First-principles data

diamond cubic Si, N$_\text{Si}$–C$_\text{i}$ center, charge -1, atom: C with 4 Si at 1.94 to 2.00 Å, part of the defect
functional: HSE06 ΔSCF on r2SCAN geometries
remark: such values missed their lab check; one k-point can split like atoms by about 0.3 eV
core-level C 1s binding-energy shift (relative to C on Si's site at charge 0): -0.82 eV

ZB GaAs, As$_\text{Ga}$–O$_\text{As}$ center, charge -1, Cs symmetry, local vibrational mode: the 2nd highest of 2
functional: r2SCAN meta-GGA
remark: may depend on the cell's size and k-points
share of the mode's kinetic energy (on the defect's O): 0.60
share of the mode's kinetic energy (on a Ga 1.87 Å from the defect's O, the higher in share of 2 such): 0.18
share of the mode's kinetic energy (on a Ga 1.87 Å from the defect's O, the lower in share of 2 such): 0.18
angle of the motion from a ⟨100⟩ direction (for the defect's O): 16 degrees